Computed values

formula & symmetry & case & theory & total magnetic moment per atom [μB per atom] \\
\hline
cubic DyLi$_2$Pb & #225 & on the lattice of DyPd2Pb & TM & 1.13 \\